{"compound": "MgWPd6", "space_group": "P4/mmm", "method": "PBEsol", "C33 [GPa]": 270.1, "C44 [GPa]": 112.8, "Voigt-Reuss-Hill Poisson ratio ν_VRH": 0.288, "aggregate compressional wave velocity V_P [km s⁻¹]": 5.157, "v_t (polycrystal) [km s⁻¹]": 2.816, "Debye temperature from elastic constants [K]": 381.4}
{"compound": "RhCo7", "space_group": "Fm-3m", "system": "with the lattice vectors of RhCu7", "method": "r2SCAN", "net magnetization [μB/atom]": 1.81}
{"compound": "ZrRuPdSi2", "space_group": "I-4m2", "method": "HSE06", "remark": "without LO-TO splitting", "highest Γ-point phonon frequency [cm^-1]": 532}
{"compound": "AlInGa2As3Sb", "space_group": "Amm2", "system": "+4.5% biaxial strain in the (001) plane, other dimensions held", "method": "PET-MAD-S 1.6 (machine-learned potential)", "remark": "without LO-TO splitting", "highest Γ-point phonon frequency [cm^-1]": 289}
{"compound": "ordered In0.25Al0.75Bi", "space_group": "P3m1", "method": "SevenNet-l3i5 (machine-learned potential)", "bulk modulus [GPa]": 36}
{"compound": "HfMoGe", "space_group": "Pnma", "system": "biaxial ε_∥ = +0.5%, (010) plane", "method": "HSE06", "calculated VBM–CBM gap [eV]": 0.00}
{"compound": "ScGeS", "space_group": "P4/nmm", "system": "with the lattice vectors of YGeS", "method": "HISS", "calculated VBM–CBM gap [eV]": 0.00}
{"compound": "LaGa6AlN8", "space_group": "P-42m", "method": "HSE06", "calculated VBM–CBM gap [eV]": 2.13}
{"compound": "Cu2HgO3", "space_group": "R-3m", "method": "r2SCAN+D3(BJ)-ATM", "calculated VBM–CBM gap [eV]": 0.00}
{"compound": "SnO2", "space_group": "Pbca", "system": "+1.5% biaxial strain in the (001) plane", "expt.": "unstrained SnO2 (rutile, P42/mnm): highest zone-centre phonon 776 cm⁻¹ (B2g Raman)", "method": "HSE06", "remark": "without LO-TO splitting", "highest Γ-point phonon frequency [cm^-1]": 733}
{"compound": "ordered Sc0.4Ga0.6N", "space_group": "Imm2", "method": "HSE06", "calculated E_g (direct) [eV]": 3.688}
{"compound": "InBiO4", "space_group": "C2/c", "method": "LDA", "remark": "doubtful: it includes the strain energy of another functional's geometry", "E_f [eV per atom]": -1.22}
{"compound": "Cu2AlGaSe2Te2", "space_group": "C2", "method": "r2SCAN+D4", "volume [A^3/atom]": 24.2}
{"compound": "V3PdCu", "space_group": "I4mm", "method": "PET-OMat-S (machine-learned potential)", "E_f [eV per atom]": -0.11}
{"compound": "MgIn2GeN4", "space_group": "I-42m", "method": "HSE12", "remark": "without LO-TO splitting", "highest Γ-point phonon frequency [cm^-1]": 726}
{"compound": "RbPtO6Cl", "space_group": "P312", "system": "+1% uniaxial strain along [0001], other dimensions held", "method": "PBEsol", "total energy per atom referenced to zero strain [meV/atom]": 0.286, "uniaxial stress (+ tensile, − compressive) [GPa]": 0.623}
{"compound": "Zr2NiZn", "space_group": "P4/mmm", "method": "PBEsol", "minimum optical phonon frequency ω_min at the Γ point (imaginary modes negative) [cm^-1]": 84.48}
{"compound": "PtAu3", "space_group": "C2/m", "system": "biaxial ε_∥ = -1.2%, (001) plane", "method": "optB88-vdW", "average DOS within approximately ±0.2 eV of the Fermi level [states/eV per atom]": 0.397, "⟨v_F⟩ [10⁵ m/s]": 7.753}
{"compound": "CsKAsH", "space_group": "P3m1", "system": "with the lattice vectors of CsKPH", "method": "B1WC", "calculated E_g (direct) [eV]": 2.111}
{"compound": "MgGeN2", "space_group": "R-3m", "method": "PET-OMat-S+D3(BJ) (machine-learned potential)", "C44 [GPa]": 128.2, "Voigt-Reuss-Hill Poisson ratio ν_VRH": 0.166, "aggregate compressional wave velocity V_P [km s⁻¹]": 8.381, "v_t (polycrystal) [km s⁻¹]": 5.305, "Debye temperature from elastic constants [K]": 822.7}
{"compound": "2H-Si0.5Ge0.5", "system": "shear strain of +3.6% between the [11-20] and [0001] directions", "method": "PBEsol", "total energy per atom referenced to zero strain [meV/atom]": 3.840, "τ [GPa]": 1.608}
{"compound": "SrPd2SiAs", "space_group": "I4mm", "method": "r2SCAN", "calculated VBM–CBM gap [eV]": 0.00}
{"compound": "RbNaCdTe2", "space_group": "I-4m2", "method": "PBEsol", "CBM effective mass [m_e]": 0.14}
{"compound": "Ti3MoSi2", "space_group": "Cmmm", "method": "HSE06", "volume [A^3/atom]": 14.8}